First-principles data

BiSnNa [#186], using the NaSnSb cell parameters; GGA-PBEsol; near-Fermi-level density of states (DOS, window half-width ≈ 0.2 eV) 0.125 states/eV per atom
Ni₄PtCo₃ [#8]; GGA-PBEsol; near-Fermi-level density of states (DOS, window half-width ≈ 0.2 eV) 1.168 states/eV per atom; spin polarization ratio near the Fermi energy -70.61 %; largest single-site spin moment (m_max) 1.793 μ_B
Sc2TiO [P63/mmc], +2% biaxial strain in the (0001) plane, other dimensions held; WC; near-Fermi-level density of states (DOS, window half-width ≈ 0.2 eV) 0.921 states/eV per atom
SnNbS₂Se₂ [#164]; r²SCAN; near-Fermi-level density of states (DOS, window half-width ≈ 0.2 eV) 0.358 states/eV per atom